| Formula | System | Method | Remark | E$_{seg}$ at the most stable segregation site, relative to a substitutional site in bulk IrAl (negative if bound) [eV] |
|---|---|---|---|---|
| Σ3 (112)[1$\bar{1}$0] symmetric tilt CSL boundary in CsCl-type IrAl with Al substituted by Ni | solute concentration at the boundary of 1 atom/0.88 nm² | r2SCAN | not checked against measurements | -0.37 |